| formula | symmetry | system | functional | remark | result |
|---|---|---|---|---|---|
| BaLa$_2$PdO$_5$ | P4/mbm | - | DFT (PBEsol) | - | median optical transition energy 6.748 eV |
| SbGaO$_3$ | Pnma | at the lattice parameters of SbInO$_3$ | HSE06+BSE | - | median optical transition energy 5.993 eV |
| Sc$_4$P$_2$SbAsO$_{16}$ | Immm | uniaxial strain ∥ [010]: -2.4% | r2SCAN meta-GGA | - | median optical transition energy 9.402 eV; E$_{strain}$ 7.672 meV atom⁻¹; uniaxial stress (+ tensile, − compressive) -9.784 GPa |
| wurtzite GaAs | P63mc | +5.4% shear strain between [0001] and [1-100] | v2-sregTM | - | median optical transition energy 3.877 eV |
| trigonal SrPbZn₂O₂S₂ | P3m1, #156 | -1.2% uniaxial strain along [11-20] | r2SCAN+rVV10 | - | median optical transition energy 6.249 eV; E$_{strain}$ 0.771 meV atom⁻¹; uniaxial stress (+ tensile, − compressive) -1.048 GPa |
| cubic perovskite KCdF$_3$ | - | - | DFT (PBEsol) | - | median optical transition energy 12.24 eV |
| CaNbVO$_6$ | P-1 | P-1 configuration, 67% heteroatomic pairs | HLE17 | - | median optical transition energy 5.794 eV |
| Li$_2$LaYS$_4$ | I-4m2 | at the lattice parameters of Li$_2$YLuS$_4$ | DFT (PBEsol) | - | median optical transition energy 5.606 eV |
| Sr4Hf4O11 | Amm2 | - | DFT (PBEsol) | - | median optical transition energy 6.395 eV |
| chalcopyrite AgAlSe$_2$ | I-42d | +1.6% strain along [110], no Poisson relaxation | DFT (PBEsol) | - | median optical transition energy 4.852 eV; E$_{strain}$ 1.759 meV atom⁻¹; uniaxial stress (+ tensile, − compressive) 1.486 GPa |
| Cu4ZrS4 | I-42m | - | r2SCAN meta-GGA | - | median optical transition energy 4.195 eV |
| MgInH$_5$ | Immm | - | r2SCAN meta-GGA | - | median optical transition energy 6.086 eV |
| Mg2Hg2Zn3CdS8 | Pm | - | r2SCAN meta-GGA | - | median optical transition energy 6.348 eV |
| ScAgS$_2$O$_8$ | C2/m | - | r2SCAN meta-GGA | - | median optical transition energy 11.10 eV |
| In$_2$AlPAs$_2$ | Pm | - | r2SCAN-L | - | median optical transition energy 4.091 eV |
| Cu$_2$ZnSiSe$_4$ | Pmn2$_1$ | - | DFT (PBEsol) | - | median optical transition energy 4.194 eV |
| TiZr$_2$S$_5$Se | Cm | - | r2SCAN+D3(BJ) | - | median optical transition energy 3.232 eV |
| MgSiO$_3$ ilmenite | - | - | DFT-LDA | - | median optical transition energy 12.98 eV |
| SiBr$_4$ | C2/c | - | rev-vdW-DF2 | - | median optical transition energy 8.218 eV |
| double perovskite Ca$_2$MgWO$_6$ | - | - | DD-RSH-CAM | - | median optical transition energy 11.18 eV |
| Rb$_2$NaCoH$_6$ | P-3m1 | shear strain of +3.6% between the [0001] and [1-100] directions | HSE06+BSE | - | median optical transition energy 6.952 eV |
| Ag$_2$HgSiS$_4$ | Pmn2$_1$ | (001) plane strained biaxially by -3% | r2SCAN meta-GGA | - | median optical transition energy 5.565 eV; E$_{strain}$ 10.37 meV atom⁻¹; average in-plane stress (tensile positive) -2.366 GPa |
| MgLi$_2$SiTe$_4$ | I-42m | - | r2SCAN meta-GGA | - | median optical transition energy 5.415 eV |
| BaZrF$_6$ | Fm-3m | - | r2SCAN meta-GGA | - | median optical transition energy 12.53 eV |
| POCl$_3$ | Pmn2$_1$ | under 3 GPa | G0W0+BSE | - | median optical transition energy 12.84 eV |
| GeSnO$_3$ | Pm-3m | - | rev-vdW-DF2+U | - | median optical transition energy 4.447 eV |
| tetragonal SrPbZn₂Cl₈ | I-4 | - | DFT (PBEsol) | - | median optical transition energy 8.066 eV |
| 2H-WTe$_2$ | P6$_3$/mmc | under 1 GPa | rev-vdW-DF2 | - | median optical transition energy 3.287 eV |
| Aurivillius-phase BaBi$_2$Ta$_2$O$_9$ | I4/mmm | - | r2SCAN meta-GGA | - | median optical transition energy 6.848 eV |
| KFeF6 | R-3 | on the lattice of KOsF6 | HSE06 hybrid DFT | doubtful: the result may have an error that comes from the set-up or the analysis | median optical transition energy 7.168 eV |
| Nb$_2$Os$_3$Sn$_2$ | R3m | - | r2SCAN meta-GGA | - | median optical transition energy 2.888 eV |
| YScO3 | Pnma | - | LAK | - | median optical transition energy 9.075 eV |